DFT results

| formula | space group | case | theory | result |
|---|---|---|---|---|
| SrAuSbSe3 | P21/m | - | PBEsol | unit cell dimension a 8.175 Å; cell parameter along the b axis 4.000 Å; c 9.627 Å; D_calc 7.187 g/cc; average nearest-neighbor distance ⟨d_NN⟩ 2.720 Å; angle β between the conventional lattice vectors a and c 109.2 deg |
| hexagonal La₂PdAgGe₂ | P6̄m2 | neutral V_Pd center, pure-element reservoirs, 24-atom supercell | PBEsol | formation energy E_f 1.82 eV |